| Crystal | Symmetry | Theory | Result |
|---|---|---|---|
| LiInSiO4 olivine | - | HSE06 | theoretical smallest direct gap 5.10 eV |
| triclinic ordered Sb2Se2.25S0.75 | P-1 | HSE06+D3 | theoretical smallest direct gap 1.49 eV; theoretical E_gap with SO coupling 1.34 eV; ρ 5.89 g/cm³; formation energy ΔE_cp relative to the most competing phases 4 meV/atom |